| crystal | space group | system | functional | remark | result | experiment |
|---|---|---|---|---|---|---|
| Mn3B4 | Immm | (100) surface, 4.4 Å film | HSE03 | - | calculated band gap 0.00 eV | bulk Mn3B4 (Immm): band gap = 0 eV (metallic, no gap) |
| Sc3Ge2 | R-3 | Ta_Sc (13-fold site), 1 out of 18 | GGA-PBEsol | - | density of states within about 0.4 eV of the Fermi level 0.784 states/eV per atom | - |
| wolframite InTaO4 | - | Ca_In, 1 out of 4 | PET-OMat-S (machine-learned potential) | - | substitution energy -1.74 eV | - |
| MgZrRh | P4/nmm | In_Mg, 1 out of 18 | TM | - | density of states within about 0.4 eV of the Fermi level 0.610 states/eV per atom | - |
| Sc3AlO6 | C2/m | Zr_Sc (5-fold site), 1 out of 12 | r²SCAN+D3(BJ)-ATM | doubtful: it includes the strain energy of another functional's geometry | substitution energy 1.86 eV | - |
| Ba6Mg2In | Fmmm | - | PET-MAD-S 1.6 (machine-learned potential) | - | volume 48.6 Å³ per atom | - |
| Pd4Pt2Ge3 | Amm2 | - | DFT-LDA | - | calculated band gap 0.00 eV | - |
| HfS2Br2 | C2/m | - | PET-OMat-S+D3(BJ) (machine-learned potential) | - | bulk modulus 23 GPa | - |